At the HISS level, N2 as a molecular interstitial in an amorphous oxide with cation composition In:Zn = 2:1 (relative to N2 in the gas phase, for EF at the conduction band minimum) (remark: a learned potential made the glass; not checked against measurements; without dispersion) shows a standard deviation among sites neighboring voids of the formation energy of the defect with charge 0 of 0.40 eV.
According to HSE06 (relaxed in HSE06), an interstitial N2 molecule in amorphous In-Ga-Zn oxide (In:Ga:Zn = 4:2:3) (Fermi level at the conduction band minimum, against N2 gas) (remark: a learned potential made the glass; not checked against measurements; without dispersion) has a standard deviation among sites neighboring voids of the formation energy of the defect with charge 0 of 0.39 eV.
At the HSE level, interstitial N2 in a-InGaZnO with In:Ga:Zn = 1:1:4 (relative to N2 in the gas phase, for EF at the conduction band minimum) (remark: a learned potential made the glass; not checked against measurements; without dispersion) shows a standard deviation among sites neighboring voids of the formation energy of the defect with charge 0 of 0.36 eV.
According to HSE, H2 as a molecular interstitial in an amorphous oxide with cation composition Ga:Zn = 1:2 (relative to H2 in the gas phase, for EF at the conduction band minimum) (remark: a learned potential made the glass; not checked against measurements) has a σ(E_form) over void-adjacent sites (intact H2, q = 0) of 0.08 eV.
According to HSE, an interstitial N2 molecule in amorphous Ga2O3 (Fermi level at the conduction band minimum, against N2 gas) (remark: a learned potential made the glass; not checked against measurements; without dispersion) has a standard deviation among sites neighboring voids of the formation energy of the defect with charge 0 of 0.61 eV.
At the HSE level, an interstitial H2 molecule in amorphous InGaZnO4 of low density (5.24 g/cm³) (Fermi level at the conduction band minimum, against H2 gas) (remark: a learned potential made the glass; not checked against measurements) shows a σ(E_form) over void-adjacent sites (intact H2, q = 0) of 0.04 eV.
At the HSE06 (relaxed in HSE06) level, interstitial O2 in a-InGaZnO with In:Ga:Zn = 4:1:1 (relative to O2 in the gas phase, for EF at the conduction band minimum) (remark: a learned potential made the glass; not checked against measurements, and a related check on crystals missed; without dispersion) shows a standard deviation among sites neighboring voids of the formation energy of the defect with charge 0 of 0.32 eV, a standard deviation among sites neighboring voids of the formation energy of the defect with charge -1 of 0.36 eV and a standard deviation among sites neighboring voids of the formation energy of the defect with charge -2 of 0.30 eV.
At the HISS level, an interstitial H2 molecule in amorphous In-Zn oxide (In:Zn = 1:3) (Fermi level at the conduction band minimum, against H2 gas) (remark: a learned potential made the glass; not checked against measurements) shows a σ(E_form) over void-adjacent sites (intact H2, q = 0) of 0.27 eV.
At the HISS level, H2 as a molecular interstitial in an amorphous oxide with cation composition In:Zn = 1:5 (relative to H2 in the gas phase, for EF at the conduction band minimum) (remark: a learned potential made the glass; not checked against measurements) shows a σ(E_form) over void-adjacent sites (intact H2, q = 0) of 0.06 eV.
According to r²SCAN, one added water molecule (whole or as two hydroxyls) in amorphous In-Ga-Zn oxide (In:Ga:Zn = 2:1:3) (Fermi level at the conduction band minimum, against water vapour) (remark: a learned potential made the glass; not checked against measurements, and a related check on crystals missed; without dispersion) has a standard deviation over sites beside voids of the formation energy (charge 0, as two hydroxyls) of 0.33 eV and a standard deviation over sites beside voids of the formation energy (charge 0, as a whole molecule) of 0.33 eV.
According to r²SCAN, an interstitial O2 molecule in amorphous In-Ga oxide (In:Ga = 2:1) (Fermi level at the conduction band minimum, against O2 gas) (remark: a learned potential made the glass; not checked against measurements, and a related check on crystals missed; without dispersion) has a standard deviation among sites neighboring voids of the formation energy of the defect with charge 0 of 0.55 eV, a standard deviation among sites neighboring voids of the formation energy of the defect with charge -1 of 0.41 eV and a standard deviation among sites neighboring voids of the formation energy of the defect with charge -2 of 0.64 eV.
According to HISS, interstitial O2 in a-InGaZnO with In:Ga:Zn = 5:1:6 (relative to O2 in the gas phase, for EF at the conduction band minimum) (remark: a learned potential made the glass; not checked against measurements, and a related check on crystals missed; without dispersion) has a standard deviation among sites neighboring voids of the formation energy of the defect with charge 0 of 0.24 eV, a standard deviation among sites neighboring voids of the formation energy of the defect with charge -1 of 0.25 eV and a standard deviation among sites neighboring voids of the formation energy of the defect with charge -2 of 0.34 eV.
According to DD-PBE0, interstitial H2 in a-InGaZnO with In:Ga:Zn = 1:3:2 (relative to H2 in the gas phase, for EF at the conduction band minimum) (remark: a learned potential made the glass; not checked against measurements) has a σ(E_form) over void-adjacent sites (intact H2, q = 0) of 0.09 eV.
According to HSE, a water molecule taken up intact or as two OH groups by an amorphous oxide of indium, gallium and zinc in the atomic ratio 3:1:1 (Fermi level at the conduction band minimum, against water vapour) (remark: a learned potential made the glass; not checked against measurements, and a related check on crystals missed; without dispersion) has a standard deviation over sites beside voids of the formation energy (charge 0, as two hydroxyls) of 0.25 eV and a standard deviation over sites beside voids of the formation energy (charge 0, as a whole molecule) of 0.28 eV.
According to HSE06 (relaxed in HSE06), interstitial H2 in a-InGaZnO with In:Ga:Zn = 2:1:1 (relative to H2 in the gas phase, for EF at the conduction band minimum) (remark: a learned potential made the glass; not checked against measurements) has a σ(E_form) over void-adjacent sites (intact H2, q = 0) of 0.18 eV.
According to DD-PBE0, interstitial H2 in a-InGaZnO with In:Ga:Zn = 3:2:1 (relative to H2 in the gas phase, for EF at the conduction band minimum) (remark: a learned potential made the glass; not checked against measurements) has a σ(E_form) over void-adjacent sites (intact H2, q = 0) of 0.12 eV.
According to HSE06 (relaxed in HSE06), H2 as a molecular interstitial in an amorphous oxide with cation composition In:Zn = 1:1 (relative to H2 in the gas phase, for EF at the conduction band minimum) (remark: a learned potential made the glass; not checked against measurements) has a σ(E_form) over void-adjacent sites (intact H2, q = 0) of 0.10 eV.
According to DD-PBE0, an interstitial O2 molecule in amorphous In-Ga-Zn oxide (In:Ga:Zn = 3:1:2) (Fermi level at the conduction band minimum, against O2 gas) (remark: a learned potential made the glass; not checked against measurements, and a related check on crystals missed; without dispersion) has a standard deviation among sites neighboring voids of the formation energy of the defect with charge 0 of 0.68 eV, a standard deviation among sites neighboring voids of the formation energy of the defect with charge -1 of 0.30 eV and a standard deviation among sites neighboring voids of the formation energy of the defect with charge -2 of 0.38 eV.
At the r²SCAN level, H2 as a molecular interstitial in an amorphous oxide with cation composition In:Zn = 5:1 (relative to H2 in the gas phase, for EF at the conduction band minimum) (remark: a learned potential made the glass; not checked against measurements) shows a σ(E_form) over void-adjacent sites (intact H2, q = 0) of 0.14 eV.
At the DD-PBE0 level, a water molecule taken up intact or as two OH groups by an amorphous oxide of indium, gallium and zinc in the atomic ratio 1:3:6 (Fermi level at the conduction band minimum, against water vapour) (remark: a learned potential made the glass; not checked against measurements, and a related check on crystals missed; without dispersion) shows a standard deviation over sites beside voids of the formation energy (charge 0, as two hydroxyls) of 0.43 eV and a standard deviation over sites beside voids of the formation energy (charge 0, as a whole molecule) of 0.25 eV.
According to HSE, a water molecule taken up intact or as two OH groups by an amorphous oxide of indium, gallium and zinc in the atomic ratio 2:1:2 (Fermi level at the conduction band minimum, against water vapour) (remark: a learned potential made the glass; not checked against measurements, and a related check on crystals missed; without dispersion) has a standard deviation over sites beside voids of the formation energy (charge 0, as two hydroxyls) of 0.36 eV and a standard deviation over sites beside voids of the formation energy (charge 0, as a whole molecule) of 0.25 eV.
According to r²SCAN, an interstitial O2 molecule in amorphous Ga-Zn oxide (Ga:Zn = 1:5) (Fermi level at the conduction band minimum, against O2 gas) (remark: a learned potential made the glass; not checked against measurements, and a related check on crystals missed; without dispersion) has a standard deviation among sites neighboring voids of the formation energy of the defect with charge 0 of 0.24 eV, a standard deviation among sites neighboring voids of the formation energy of the defect with charge -1 of 0.35 eV and a standard deviation among sites neighboring voids of the formation energy of the defect with charge -2 of 0.31 eV.
According to r²SCAN, the molecular H2 interstitial defect in a-In2O3 (relative to H2 in the gas phase, for EF at the conduction band minimum) (remark: a learned potential made the glass; not checked against measurements) has a σ(E_form) over void-adjacent sites (intact H2, q = 0) of 0.06 eV.